Computed values

amorphous Ge₀.₃₆Se₀.₄₂S₀.₂₂ / r²SCAN+rVV10 (remark: a learned potential made the glass; this method failed its lab check; its conductivities tend to be low) / AF thermal conductivity at 600 K 0.168 W/(m·K)
amorphous Zr₀.₃₈Nb₀.₃₃Hf₀.₂₉O₂.₁₆₅ / r²SCAN+rVV10 (remark: a learned potential made the glass; this method failed its lab check; its conductivities tend to be low) / AF thermal conductivity at 100 K 0.421 W/(m·K) / AF thermal conductivity at 150 K 0.595 W/(m·K) / AF thermal conductivity at 200 K 0.724 W/(m·K) / AF thermal conductivity at 250 K 0.818 W/(m·K) / AF thermal conductivity at 400 K 0.971 W/(m·K) / AF thermal conductivity at 500 K 1.02 W/(m·K)
amorphous Si–C (31 at.% Si and 69 at.% C, ρ = 2.896 g/cm³) / r²SCAN+rVV10 (remark: a learned potential made the glass; this method failed its lab check; its conductivities tend to be low) / AF thermal conductivity at 600 K 1.55 W/(m·K)
amorphous Si₀.₉₁Zr₀.₀₉O₂ / r²SCAN+rVV10 (remark: a learned potential made the glass; the cells have voids; this method failed its lab check; its conductivities tend to be low) / AF thermal conductivity at 600 K 1.00 W/(m·K)
amorphous zirconium hafnium barium oxynitride (Hf/(Zr+Hf+Ba) = 0.38, Ba/(Zr+Hf+Ba) = 0.08, N/(N+O) = 0.5) / r²SCAN+rVV10 (remark: a learned potential made the glass; this method failed its lab check; its conductivities tend to be low) / AF thermal conductivity at 100 K 0.403 W/(m·K) / AF thermal conductivity at 150 K 0.552 W/(m·K) / AF thermal conductivity at 200 K 0.663 W/(m·K) / AF thermal conductivity at 250 K 0.743 W/(m·K) / AF thermal conductivity at 400 K 0.872 W/(m·K) / AF thermal conductivity at 500 K 0.911 W/(m·K)
amorphous Zn₀.₆Sn₀.₂₃In₀.₁₇O₁.₃₂ / r²SCAN+rVV10 (remark: a learned potential made the glass; this method failed its lab check; its conductivities tend to be low) / AF thermal conductivity at 100 K 0.472 W/(m·K) / AF thermal conductivity at 150 K 0.610 W/(m·K) / AF thermal conductivity at 200 K 0.703 W/(m·K) / AF thermal conductivity at 250 K 0.766 W/(m·K) / AF thermal conductivity at 400 K 0.860 W/(m·K) / AF thermal conductivity at 500 K 0.888 W/(m·K)
amorphous Zn78Ga12W10 oxide / r²SCAN+rVV10 (remark: a learned potential made the glass; this method failed its lab check; its conductivities tend to be low) / AF thermal conductivity at 100 K 0.437 W/(m·K) / AF thermal conductivity at 150 K 0.555 W/(m·K) / AF thermal conductivity at 200 K 0.632 W/(m·K) / AF thermal conductivity at 250 K 0.685 W/(m·K) / AF thermal conductivity at 400 K 0.765 W/(m·K) / AF thermal conductivity at 500 K 0.790 W/(m·K)
amorphous Al₀.₅₅Hf₀.₄Sr₀.₀₅O₁.₆₇₅ / r²SCAN+rVV10 (remark: a learned potential made the glass; this method failed its lab check; its conductivities tend to be low) / AF thermal conductivity at 100 K 0.373 W/(m·K) / AF thermal conductivity at 150 K 0.554 W/(m·K) / AF thermal conductivity at 200 K 0.696 W/(m·K) / AF thermal conductivity at 250 K 0.805 W/(m·K) / AF thermal conductivity at 400 K 0.989 W/(m·K) / AF thermal conductivity at 500 K 1.05 W/(m·K)
amorphous Sb43Te57 / r²SCAN+rVV10 (remark: a learned potential made the glass; this method failed its lab check; its conductivities tend to be low) / AF thermal conductivity at 100 K 0.149 W/(m·K) / AF thermal conductivity at 150 K 0.156 W/(m·K) / AF thermal conductivity at 200 K 0.158 W/(m·K) / AF thermal conductivity at 250 K 0.159 W/(m·K) / AF thermal conductivity at 400 K 0.161 W/(m·K) / AF thermal conductivity at 500 K 0.161 W/(m·K)
amorphous Ge₀.₀₅Te₀.₇₅Se₀.₂ / r²SCAN+rVV10 (remark: a learned potential made the glass; this method failed its lab check; its conductivities tend to be low) / AF thermal conductivity at 100 K 0.130 W/(m·K) / AF thermal conductivity at 150 K 0.134 W/(m·K) / AF thermal conductivity at 200 K 0.135 W/(m·K) / AF thermal conductivity at 250 K 0.136 W/(m·K) / AF thermal conductivity at 400 K 0.137 W/(m·K) / AF thermal conductivity at 500 K 0.137 W/(m·K)
amorphous aluminum silicon oxynitride (Si/(Al+Si) = 0.3, N/(N+O) = 0.25) / r²SCAN+rVV10 (remark: a learned potential made the glass; this method failed its lab check; its conductivities tend to be low) / AF thermal conductivity at 600 K 1.63 W/(m·K)
amorphous silicon strontium oxynitride (Sr/(Si+Sr) = 0.09, N/(N+O) = 0.6) / r²SCAN+rVV10 (remark: a learned potential made the glass; this method failed its lab check; its conductivities tend to be low) / AF thermal conductivity at 100 K 0.395 W/(m·K) / AF thermal conductivity at 150 K 0.620 W/(m·K) / AF thermal conductivity at 200 K 0.794 W/(m·K) / AF thermal conductivity at 250 K 0.924 W/(m·K) / AF thermal conductivity at 400 K 1.16 W/(m·K) / AF thermal conductivity at 500 K 1.24 W/(m·K)
amorphous Ge₀.₀₆Te₀.₄₅Se₀.₄₉ / r²SCAN+rVV10 (remark: a learned potential made the glass; this method failed its lab check; its conductivities tend to be low) / AF thermal conductivity at 600 K 0.136 W/(m·K)
amorphous silicon strontium oxynitride (Sr/(Si+Sr) = 0.13, N/(N+O) = 0.67) / r²SCAN+rVV10 (remark: a learned potential made the glass; this method failed its lab check; its conductivities tend to be low) / AF thermal conductivity at 600 K 1.24 W/(m·K)
amorphous Hf76Si17Al7 oxide / r²SCAN+rVV10 (remark: a learned potential made the glass; this method failed its lab check; its conductivities tend to be low) / AF thermal conductivity at 600 K 0.892 W/(m·K)
amorphous hafnium oxynitride (N/(N+O) = 0.48) / r²SCAN+rVV10 (remark: a learned potential made the glass; this method failed its lab check; its conductivities tend to be low) / AF thermal conductivity at 600 K 0.995 W/(m·K)